First-principles data

Calculations on the (010) surface plane of HgSbTeI in Cm, monoclinic (t_film = 4.2 Å) with TASK yield a calculated band gap of 2.40 eV.

When undoped Ag2ZnSiS4 (monoclinic, Pc) is measured, the band gap is 3.28 eV (direct). With HSE06, we obtain for a Cd_{Zn} center in wurtzite-kesterite Ag2ZnSiS4 (1 in every 4 substituted) a calculated widest gap near the Fermi level of 2.817 eV and a calculated gap between filled and empty levels of 2.817 eV.

With LDA, we obtain for a neutral O vacancy (site 2 of 2) in MgCO3 in P321 (45-atom cell, from the pure elements) (remark: doubtful: it includes the strain energy of another functional's geometry) a formation energy of 5.63 eV.

With HISS+SOC, we obtain for the (010) surface of Cs3NaTe4 in Immm (9.7 Å film) a work function of 3.65 eV.

Calculations on Pb3S2I2 in C2/m, monoclinic with HSE06 yield a calculated band gap of 2.09 eV.

Calculations on a neutral Zn vacancy in BaAuZn2Ge in I4mm (25-atom cell) with r2SCAN yield a mean outward shift of the defect site's first shell of neighbours of 0.094 Å and a largest shift of a host atom of 0.250 Å.

With HSE06, we obtain for the (10-11) surface plane of Cr8Ru5 in R-3m, rhombohedral (t_film = 7.9 Å) a calculated band gap of 0.00 eV.

With PBEsol, we obtain for Au5Ag in P4/mmm, tetragonal a density of states within about 0.4 eV of the Fermi level of 0.299 states/eV per atom.

With vdW-DF-C09, we obtain for a Ta_{Ni} center in trinickel carbide in R-3c, rhombohedral (4.17% Ta substitution) a density of states within about 0.4 eV of the Fermi level of 0.610 states/eV per atom.

Calculations on a Se_{S} center in alpha-stannous sulfide (1 in every 16 substituted) with r2SCAN yield a substitution energy of 0.14 eV.

When undoped Ca2Nb2O7 (phase not stated) is measured, the band gap is 4.3 eV (powder). Calculations on a Mo_{Nb} center in cubic pyrochlore calcium pyroniobate (1 in every 8 substituted) with r2SCAN+D3(BJ)-ATM yield a calculated widest gap near the Fermi level of 0.784 eV and a calculated gap between filled and empty levels of 0.364 eV.

Calculations on SrCuNiF6 in C2, monoclinic with HSE06 yield a magnetic moment of 0.33 μB per atom.

With HSE06, we obtain for RbGdSe2 in R-3m, rhombohedral a calculated band gap of 2.49 eV.

Calculations on Ru substituting for Rh in Rh4GaAl3 in P4/mmm (1 in 16) with HSE06 yield a substitution energy of 0.30 eV.

With PBEsol, we obtain for the (11-20) surface plane of BaPdAgZn in R3m, rhombohedral (t_film = 11.2 Å) a work function of 3.19 eV.

Calculations on V8Rh in I4/mmm, tetragonal with r2SCAN+rVV10 yield a density of states within about 0.4 eV of the Fermi level of 1.105 states/eV per atom.

Calculations on CuAl2Se4 in I-42m with HSE06 (remark: doubtful: it includes the strain energy of another functional's geometry) yield a formation energy of -0.72 eV per atom.

With r2SCAN, we obtain for the (11-20) surface plane of YMnC2 in P63/mmc, hexagonal (t_film = 8.4 Å) (remark: doubtful: it includes the strain energy of another functional's geometry) a surface energy of 1.99 J/m².

With PBEsol+DMFT, we obtain for MgLaNi2P2 in P-3m1 a largest lasting moment of a d shell in the paramagnet of 0.070 μB, a largest instantaneous moment of a d shell of 0.950 μB and a mass enhancement of the quasiparticles of 1.220.

With BEEF-vdW, we obtain for a V_{Au}⁰ center (10-fold site) in Au6Cu in P4/mmm, tetragonal (28 atoms/cell) a density of states within about 0.4 eV of the Fermi level of 0.287 states/eV per atom.

With MS0, we obtain for the (0001) surface plane of elemental tantalum in P63/mmc, hexagonal (t_film = 13.7 Å) a density of states within about 0.2 eV of the Fermi level of 1.040 states/eV per atom.

With vdW-DF-cx, we obtain for In2ScAg2Pd in I4/mmm (remark: doubtful: it includes the strain energy of another functional's geometry) a formation energy of -0.33 eV per atom.

With PBEsol+DMFT, we obtain for a (110)-cut slab of VMnAl2 (approximately 12 Å thick, with Ga on the outermost Al sites) a largest lasting moment of a d shell in the paramagnet of 1.761 μB, a largest instantaneous moment of a d shell of 2.552 μB and a mass enhancement of the quasiparticles of 2.309.

With PBEsol, we obtain for a Cu_{Ni} center in MgNi2P2 in I4/mmm, tetragonal (1 in every 10 substituted) a density of states within about 0.4 eV of the Fermi level of 0.388 states/eV per atom.